LDA gives the neutral V_O defect (site 1 of 4) in Ba3TaSn2O9 (space group P2/m, #10) (30-atom supercell, elemental reference states) (remark: doubtful: it includes the strain energy of another functional's geometry) a defect formation enthalpy ΔHf of 3.1 eV.

r²SCAN predicts that Ru substituting for Ir in Ca2IrCuN (space group P4/mmm) (1 in 6) has a unit cell dimension a of 4.980 Å, a lattice parameter c of 3.752 Å, an avg. dopant–NN distance (2 neighbors) of 1.865 Å and a change in average atomic volume of 0.019 %.

MVS gives MgCdCuZn3O6 (space group P3) a magnetic moment per atom of 0.1 Bohr magnetons per atom.

PBEsol predicts that the MgAg3Ga3(11-20) surface (space group R-3m, #166) (film thickness 8.3 Å) has a WF of 4.2 eV.

r²SCAN predicts that the neutral Zn_Ir defect in ZrIr2Zn (space group Fm-3m, #225) (32-atom supercell) has an average DOS within approximately ±0.4 eV of the Fermi level of 0.224 states/eV per atom.

SevenNet-l3i5 (machine-learned potential) predicts that Pb substituting for Sb in Sb2Te3 (space group Fdd2) (1 in 12) has an energy of substitution of -0.5 eV.

LDA gives a 2D sheet of MgV2Cl6 (space group C2/m, #12) (1 ML) (remark: not the ground state) a largest on-site spin moment of 2.823 Bohr magnetons.

PBEsol gives BaCa3Pd (space group I4mm) a formation enthalpy of -0.3 eV/atom.